Calculated properties

Formula & Space group & Theory & Result \\
\hline
Sm4Cr3P6 & R-3m & DFT-PBE & formation enthalpy -0.03 eV atom⁻¹ \\
B2 IrAl & Pm-3m & DFT-PBE & bulk modulus 232 GPa \\